Calculated properties

harmonic transition-state theory on optB88-vdW//rev-vdW-DF2 predicts that SiHOC(CH3)(CHC(CH3)(O))* → acac* + SiH* on Ru(0001) (acac: acetylacetonate) (remark: the same calculation in rev-vdW-DF2 missed its lab check on barriers) has a log10 of the forward rate constant in s⁻¹ at 200 °C of 8.8, a log10 of the forward rate constant in s⁻¹ at 300 °C of 9.6, a log10 of the forward rate constant in s⁻¹ at 400 °C of 10.2 and a log10 kb (s⁻¹ per site, unit coverages) at 300 °C of 9.4.
r²SCAN + Landauer transport gives the W impurity in a Σ7 [-111](321) symmetric tilt boundary of BCC Mo (substituting for Mo, 5.38 solute atoms per nm²) (remark: this method missed its lab check on pure metals' clean boundaries; the solute hardly binds there; the solute's site lies off the boundary plane; may not be converged) an additional specific resistance due to the solute of 0.039 fΩ m², a resistance-area product of 0.806 fΩ m², a mean electron reflectance of 49.0 % and an area-normalised Landauer conductance, G/A of 0.6078 ×10¹⁵ S/m².
BEEF-vdW on rescaled rev-vdW-DF2 geometries predicts that aluminum incorporated at one Si lattice site 3.2 Å beneath the Mo3Si(110) surface (Si-terminated) (remark: the same calculation in rev-vdW-DF2 missed its lab check on pure metals) has a substitution energy of Al for Si relative to bulk Al and bulk Si of 0.24 eV.
r²SCAN-D4//ωB97X-D3(BJ) predicts that the product complex of the gas-phase oxygen transfer MoO2Br2 + CO → MoOBr2 + CO2 (singlet) (remark: not checked against measurements; spin-contaminated) has a relative enthalpy at 298 K (vs. separated reactants) of 67.4 kJ mol⁻¹.
RPBE gives Mn migration in bulk fcc Cu (remark: the same calculation in r2SCAN missed its lab check) a migration barrier of the Mn_Cu–V_Cu complex of 0.65 eV.
r²SCAN+rVV10 gives the band of the symmetric C-H stretch of CH3 bonded to Si (3 modes per cell) at the reacting site after the step Si-H* + SiMe3Cl → Si-SiMe3* + HCl on Si(100)-(2×1), with one H on each dimer atom (1.2 nm² cell) (remark: the product may have lower forms) an intensity-weighted centroid of the harmonic frequencies of 3010 cm⁻¹, a Morse-estimated fundamental ν01 of 2882 cm⁻¹ and a harmonic wavenumber after deuteration (H → D) of 2162 cm⁻¹.
LAK on r²SCAN geometries predicts that As-site-doped GaAs (F-43m) with 3.4×10²⁰ C atoms per cm³ (1.56% of that sublattice) (periodic array of neutral dopants, at the undoped r2SCAN lattice, no spin-orbit coupling) (remark: not checked against measurements) has a hole Fermi energy measured down from the top of the valence band of 0.136 eV and a Fermi level position below the conduction band minimum of 1.445 eV.
PBE0-D3(BJ)/SMD//B3LYP-D4 with no outer waters and a literature proton hydration energy predicts that the aqueous half-reaction [Sn(OH)(H2O)5]³⁺ + 2 e⁻ ⇌ [Sn(OH)(H2O)3]⁺ + 2 H2O (remark: the same calculation in ωB97M-V/SMD missed its lab check; the method's mean absolute error on like measurements is 0.38 V) has an E° vs SHE of 0.95 V.
r2SCAN predicts that trigonal SiO2 (space group P3121) (α-quartz structure, in shear on (10-11) along [-12-10], other stresses relaxed) (remark: the indices depend on the axes' setting, which may be turned 180° about c from the usual one) has a strain along the plane normal under 21% shear of -1.7 %, a strain along the plane normal under 24.5% shear of -1.8 %, a strain along the plane normal under 28% shear of -1.7 %, a strain along the plane normal under 31.5% shear of -1.5 %, a strain along the plane normal under 33.2% shear of -1.2 % and a strain along the plane normal under 35% shear of -1.0 %.
harmonic transition-state theory on optB88-vdW//rev-vdW-DF2 predicts that the reaction Rh(cod)(Cp)* → Rh(Cp)* + cod* on Rh(111) precovered with 5.1 O per nm² (1.57 nm² cell, cod: 1,5-cyclooctadiene) (remark: the same calculation in rev-vdW-DF2 missed its lab check on clean surfaces' barriers; DFT didn't follow the whole path; may be too fast, as any rise to the separated fragments isn't counted) has a log10 of the forward rate constant in s⁻¹ at 200 °C of -2.8, a log10 of the forward rate constant in s⁻¹ at 300 °C of -0.2 and a log10 of the forward rate constant in s⁻¹ at 400 °C of 1.7.
scalar-relativistic r²SCAN gives an isolated neutral Zn–Hf atom pair (lowest electronic state found) a highest occupied molecular orbital (HOMO) energy at r = 0.35 Å of -5.78 eV, a highest occupied molecular orbital (HOMO) energy at r = 0.4 Å of -7.40 eV, a highest occupied molecular orbital (HOMO) energy at r = 0.45 Å of -6.37 eV, a highest occupied molecular orbital (HOMO) energy at r = 0.5 Å of -5.53 eV, a highest occupied molecular orbital (HOMO) energy at r = 0.6 Å of -4.21 eV and a highest occupied molecular orbital (HOMO) energy at r = 0.7 Å of -4.69 eV.
RPBE on rescaled r²SCAN geometries gives a free-standing [110] NW (diameter 1.16 nm) of cubic RhSi (space group P213) (54 atoms per repeat, as Rh27Si27) (remark: not checked against measurements) an energy ΔE above the bulk crystalline phase (T = 0 K) of 0.465 eV atom⁻¹ and an excess energy normalized by the nominal surface area at 0 K of 1.64 J/m².
r2SCAN predicts that an O atom (bonded to 1 Ga and 2 Zn; 2.96 Å from the defect) at an O vacancy (charge 0; the missing O was bonded to 2 Ga and 2 Zn; nearest metals Zn at 1.7 Å, Ga at 1.8 Å, Ga at 1.8 Å, Zn at 2.6 Å and Zn at 3.1 Å) in amorphous ternary oxide containing gallium and zinc in a mole ratio of 1 to 1 (remark: such values missed their lab check; a learned potential made the glass) has a ¹⁷O quadrupole coupling C_Q (eQV_zz/h) of 6.05 MHz and a quadrupole asymmetry parameter η of 0.17.
binary-encounter-Bethe (BEB) theory on Hartree-Fock orbitals with an ωB97M-V threshold gives gaseous TiOBr2 (name: dibromooxotitanium) (remark: not checked against measurements; Hartree-Fock's electronic state may differ from DFT's) an electron-impact total ionization cross section (TICS) at 12 eV of 0.134 Å², an electron-impact total ionization cross section (TICS) at 15 eV of 1.75 Å², an electron-impact total ionization cross section (TICS) at 20 eV of 4.82 Å², an electron-impact total ionization cross section (TICS) at 30 eV of 8.49 Å², an electron-impact total ionization cross section (TICS) at 50 eV of 11.2 Å² and an electron-impact total ionization cross section (TICS) at 70 eV of 11.7 Å².
detailed balance with unit sticking on RPBE//rev-vdW-DF2 predicts that C2H2 adsorbed on Si-terminated HfSi(210) (axes b < c < a) (remark: the same calculation in rev-vdW-DF2 missed its lab check on binding energies) has a log10 k_des(200 °C) in s⁻¹ of 0.5, a log10 k_des(300 °C) in s⁻¹ of 3.4 and a log10 k_des(400 °C) in s⁻¹ of 5.4.
optB88-vdW//r²SCAN+rVV10 predicts that bis(ethylcyclopentadienyl)ruthenium adsorbed on a full inhibitor layer of benzotriazole (bound by benzotriazole → C6H4N3* + ½ H2; 5.0 per nm²), less one molecule per cell, on clean TiN (100) facet (1.78 nm² cell) (remark: not checked against measurements) has a molecular adsorption energy (negative if bound) of -0.82 eV.